Simulation summary

formula, symmetry, method, remark, relative energy vs. the Pmmn polymorph [meV atom⁻¹]
rhombohedral Au2InSn, "R-3m, no. 166", DFT-HSE06, doubtful: it includes the strain energy of another functional's geometry, 104.4